Calculated properties

1. clean GaAs (110) facet, reaction Ga(C2H5)3(g) → Ga(C2H5)2* + C2H5* (dissociative adsorption; Ga(C2H5)2 goes to the As atom and C2H5 to the Ga atom) at two top atoms that face each other across a trough (bare Ga and bare As), 1.35 nm² surface cell: r2SCAN+rVV10 Bader charge of the reacting As atom at the transition state -0.78 e, Bader charge of the reacting C atom at the transition state -0.50 e
2. otherwise uncovered (110) surface of InAs, reaction C2H5* + H* → C2H6(g) (recombinative desorption) at two bonded surface atoms (In-C2H5 and As-H), 1.57 nm² surface cell: r2SCAN+rVV10 Bader charge of the reacting As atom at the transition state -0.61 e, Bader charge of the reacting In atom at the transition state 0.90 e, Bader charge of the reacting H atom at the transition state 0.00 e, Bader charge of the reacting C atom at the transition state -0.32 e